Calculations on La(001) on CaF2(111) (fluorite structure) with r2SCAN+rVV10 yield an interface spacing of 2.50 angstrom.

With r2SCAN+rVV10, we obtain for the α-W (100)/TiSb2 (101) interface a W_sep of 3.91 J/m², a shortest interatomic distance across the interface of 2.65 angstrom and a ΔΦ (film relative to the substrate) of 0.14 eV.

Calculations on the GaAs/In0.1875Al0.4375Ga0.375P interface, coherently strained to (001)-oriented AlAs0.375P0.625 with HSE06 with spin–orbit coupling yield a ΔEc (second layer relative to the first layer) of -0.061 eV, a ΔEv (first layer relative to the second layer) of 0.854 eV, a computed band gap Eg of the first layer of 1.410 eV and a computed band gap Eg of the second layer of 2.203 eV.

With r2SCAN+rVV10, we obtain for the 1L MoSi2N4/HfSiS interface a rigid work of separation of 0.317 J/m², an interface distance d of 3.277 angstrom, a contact work function of 4.746 eV and a vacuum-level shift ΔE_vac upon sheet adsorption of -0.081 eV.